First-principles data

compound & space group & case & functional & mean distance from Si to 4 O neighbours (for the defect's Si) [Å] \\
\hline
monoclinic ZrO2 & P21/c & Si on Zr's site next to Y on Zr's site, charge -1, C1 symmetry & RPBE at r2SCAN's lattice & 1.672 \\